Computed values

When a shorted parallel-plate capacitor made of (0001)-oriented WZ Al0.86B0.14N and (111)-oriented, tantalum-terminated TaN electrodes (rock-salt TaN contacts strained to fit a film 8 cation layers thick, ordered alloy with the less common cation in zigzag chains, single polarization domain) is calculated with r2SCAN+rVV10 (remark: not checked against measurements; an interface reacted), the out-of-plane zero-field polarization of the structure in the film's middle (counted from the layered hexagonal structure) is 139.0 μC/cm², the electric displacement field in the film's middle is 139.2 μC/cm² and the out-of-plane strain in the film's middle (relative to the bulk at the same in-plane lattice) is 0.1 %. We ran PBEsol on r2SCAN+rVV10 geometries on a shorted capacitor of wurtzite Al0.67Sc0.33N (0001) between Mo(110) electrodes (8 cation planes thick, ordered alloy with zigzag chains of the rarer cation, bcc Mo strained to fit the film, abrupt single-domain model, polarized from bottom to top, with one N moved from the film's outermost layer into the electrode at the top interface, one per 83 Å², neutral cell) (remark: not checked against measurements) and found that its energy to move that N into the electrode is 1.52 eV. We ran r2SCAN ΔSCF on r2SCAN+rVV10 geometries on a C atom (in a molecule with no bond to the surface; bonded to 3 H and C; one of 4 alike) of intact adsorbed Zr(NEtMe)4 on β-Si3N4(0001) termination carrying 6.0 NH2 + 6.0 NH per nm² (adsorbed at an areal density of 0.67/nm²) (remark: its lab check passed, but had no case like this) and found that its core-level C 1s binding energy (from the vacuum level of the adsorbate-free surface, calibrated to one measured line) is 289.28 eV. When an unsupported 3.06-nm-thick nanosheet with (11-20) faces, made of C1 W1 [P-6m2] (number of atomic layers N = 21) is calculated with RPBE on rescaled r2SCAN geometries (remark: this method missed its lab check on elements' work functions), the work function is 4.49 eV. When the reaction AlCpCl2* → AlCpCl* + Cl* on Al/Cu-terminated η2-CuAl(001) (axes b < c < a) is calculated with r2SCAN+rVV10//rev-vdW-DF2 (remark: this method puts whole depositions too far uphill), the reaction energy (each species adsorbed separately) is 0.42 eV. We ran LC-ωPBE-D3(BJ)/SMD//B3LYP-D4 on the aqueous cleavage of the Si-C bond of SiF3-CH=CH2 (a cluster model of a low-k film, as made or after a plasma) by F⁻ (3 extra explicit H2O, [etchant] = 1 M, associative pathway) (remark: this method missed its lab check; no saddle was found, so a constrained structure stands in for it; in ωB97M-V/SMD it lies below a neighboring minimum, so is no barrier from that side) and found that its Gibbs energy of the first transition state relative to the separated reactants (Si-F forms, 25 °C) is 31.7 kJ/mol. We ran HSE06 ΔSCF on r2SCAN+rVV10 geometries on a surface O atom (bonded to H and Zr, and to Zn of the adsorbate; 0.3 Å below the adsorbate-free surface's top heavy atom) beside the adsorbed product of the step O-H* + ZnEt2 → O-ZnEt* + C2H6 on hydroxylated m-ZrO2(-111) termination (per nm²: 2.3 terminal OH, 2.3 μ-OH, 2.3 H2O) (adsorbed at an areal density of 0.75/nm²) (remark: its lab check passed, but had no case like this; the product may have lower forms) and found that its core-level O 1s binding energy (from the vacuum level of the adsorbate-free surface, calibrated to one measured line) is 536.21 eV and its core-level O 1s binding-energy shift (relative to the substrate's own line) is 1.71 eV. When a Ga atom (neighbours O at 1.84, 1.92, 1.95 and 2.09 Å; H at 1.63 Å; nearest metal Ga at 3.02 Å; 1.63 Å from the defect) at an O vacancy holding two H (charge 0; as two H on metals; the missing O was bonded to 2 In and 1 Ga; nearest metals Ga at 1.7 Å, In at 2.2 Å, In at 2.2 Å, In at 3.6 Å and Ga at 3.7 Å) in amorphous In-Ga-O with In:Ga = 1:1 is calculated with LAK on r2SCAN geometries (remark: such values missed their lab check; a learned potential made the glass), the quadrupole coupling C_Q of ⁷¹Ga is -18.8 MHz and the field-gradient asymmetry η is 0.67. When the reaction B-C + CH3OH → B-OCH3 + H-C of one molecule with one B-C bond in amorphous SiBCN with 8 at.% H (Si28B24N54C8H10 model) (single typical site: bond length 1.6 Å, B under attack with 2 N and 1 C neighbors, departing C with 2 B and 2 Si neighbors at 92°, 118° and 121° to the bond) is calculated with PBE0-D3(BJ) on r2SCAN+rVV10 geometries (remark: the same calculation in r2SCAN+rVV10 missed its lab check on reaction energies; the glass is a bond-switching model; this glass's gap and easiest reactions may be those of defects), the reaction energy (from the free gas and the empty glass, negative if favourable) is 1.21 eV. We ran r2SCAN-D4/SMD//B3LYP-D4 on NH3-mediated Sn–O bond hydrolysis in Sn(OH)3–OSn(OH)3 (SnO2 cluster model) in water (3 extra explicit H2O, [etchant] = 1 M, hydrolysis pathway) (remark: this method missed its lab check; the metal has fewer neighbors than in many solids, so may react far more easily than its film; the metal may hold too few waters; ωB97M-V's barriers on metals are below measured ones; forms with a further bridge, which can be much lower, were left out) and found that its Gibbs energy barrier at 25 °C (largest rise from the reactants or any minimum reached first) is 48.1 kJ/mol and its log10 of the Eyring rate per bond in s⁻¹ (25 °C, 1 mol/L of etchant) is 4.4. We ran LAK on r2SCAN geometries on an O atom (bonded to 2 In and 1 Ga; 2.96 Å from the defect) at an O vacancy holding one H (charge -1; as H on metal; the missing O was bonded to 3 In and 1 Zn; nearest metals In at 1.9 Å, Zn at 2.2 Å, In at 2.3 Å, In at 2.5 Å and Ga at 3.2 Å) in amorphous In-Ga-Zn oxide (In:Ga:Zn = 4:1:1) (remark: such values missed their lab check; a learned potential made the glass; it may ionize in a larger cell; metals trap two of the electrons, and in HSE06 such forms are almost never as stable as charge +1) and found that its quadrupole coupling C_Q of ¹⁷O is 4.71 MHz. We ran r2SCAN+rVV10 on a vacuum-separated Hf0.5Zr0.5O2 (101) slab containing 6 cation planes and constructed from the tetragonal structure (space group P42/nmc) (indexing cell 3.6 × 3.6 × 5.2 Å, Hf–Zr alternating-plane order, bare faces, 2 Nd-for-Hf and 1 O vacancy per 45 Å² cell, dopants in the second cation layer from the surface) (remark: not checked against measurements; the doped film is only metastable) and found that its mean change on doping in the bond vectors of cation layer 1 (counted from the face near the dopants) is 0.53 Å, its mean change on doping in the bond vectors of cation layer 2 (counted from the face near the dopants) is 0.39 Å, its mean change on doping in the bond vectors of cation layer 3 (counted from the face near the dopants) is 0.16 Å, its mean change on doping in the bond vectors of cation layer 4 (counted from the face near the dopants) is 0.08 Å, its mean change on doping in the bond vectors of cation layer 5 (counted from the face near the dopants) is 0.04 Å and its mean change on doping in the bond vectors of cation layer 6 (counted from the face near the dopants) is 0.04 Å.